{"formula": "decomposition of *Al(CH3)3 to *Al(CH3)2 and *CH3 on (CH3)3CN-modified Mo(321) ((CH3)3CN coverage 3.0 nm⁻²)", "case": "lateral cell area: 1.67 nm²", "xc": "rev-vdW-DF2", "remark": "this method missed its lab check on clean surfaces' barriers; the layer has a lower arrangement that the search missed; the layer rearranges into a higher form than its reference, and a lower one may exist; the search may have missed a lower arrangement of the layer", "energy of the transition state relative to the gas-phase reactant [eV]": -0.95}
{"formula": "HCOOH* → HCOO* + H* on Ru(0001) precovered with 2.0 CH2CHCHCH2/nm²", "case": "lateral cell area: 1.02 nm²", "xc": "optB88-vdW//rev-vdW-DF2", "remark": "the same calculation in rev-vdW-DF2 missed its lab check on clean surfaces' barriers; any barrier to entering the layer is left out", "energy of the transition state relative to the gas-phase reactant [eV]": -0.84}